First-principles data

According to rev-vdW-DF2, the reaction cyclo[C(CH(CH3)2)CH2CH2CH(CH3)CH2CH2]* → cyclo[C(CH(CH3)2)CH2CH2CH(CH3)CH2CH]* + H* on Ru(10-11) has a dTS(C-H), breaking bond of 1.48 angstrom, an absolute value of the transition-state imaginary frequency, frozen slab of 409 cm⁻¹, a Q_ads^TS (Bader, net) of -0.10 e and a zero-point energy contribution to the forward activation barrier of -0.09 eV.